Calculated properties

According to DFT (r2SCAN), S-for-Ru substitution at the CSL interface of RuAl(110) and TiN(111) (Ti-terminated) (most open Ru site substituted (one solute per 1.64 nm²), 13:21 commensurate cells, misorientation 11.3°, TiN strains 1.7% and -1.2%) (remark: not checked against measurements; an idealized interface, with no sites tried inside the TiN) has an impurity segregation energy with respect to a substitutional lattice site in bulk RuAl (negative if bound) of -1.36 eV.
According to RPBE, P substituting for Ru at the coincidence interface of RuAl(110) with Ta-terminated WC-type TaN(0001) (A = 1.51 nm² per solute, coincidence lattice of 6:10 surface meshes, azimuthal rotation 24.7°, TaN strained by 1.6% and -0.5%) (remark: not checked against measurements; an idealized interface, with no sites tried inside the TaN; a lower, rearranged form isn't counted) has a min E_seg vs. substitutional solute in bulk RuAl (E_seg < 0: segregation favored) of -1.02 eV.
According to DFT (r2SCAN), Sn_Ru at the Σ3 (112)[1-10] STGB in CsCl-type RuAl (on the Ru site under the strongest compression, 1 solute/0.87 nm²) (remark: not checked against measurements; the host has moments that may be an artifact) has an impurity segregation energy with respect to a substitutional lattice site in bulk RuAl (negative if bound) of 0.43 eV.
At the DFT (r2SCAN) level, Si substituting for Al at the metastable form of the coincidence interface of RuAl(110) with O-terminated α-quartz SiO2(0001) (most open Al site substituted (one solute per 1.26 nm²), 10:6 commensurate cells, misorientation 0°, SiO2 strains 1.1% and -1%) (remark: not checked against measurements; an idealized interface, with no sites tried inside the SiO2; the partner has distorted; the clean interface may be only metastable; may not be fully relaxed; the host has moments that may be an artifact; the interface was relaxed in a higher electronic state) shows an impurity segregation energy with respect to a substitutional lattice site in bulk RuAl (negative if bound) of 0.19 eV.